PET-OMAD-S (machine-learned potential) predicts that a 2D sheet of ordered SnSe0.75S1.25 (remark: doubtful: the cell and its end members may not have kept one structure) has a mixing energy relative to isostructural SnS2 and SnSe2 sheets of 5.671 meV/atom. r2SCAN gives a 2D sheet of SnSeS (remark: doubtful: the cell and its end members may not have kept one structure) a mixing energy relative to isostructural SnS2 and SnSe2 sheets of 6.624 meV/atom.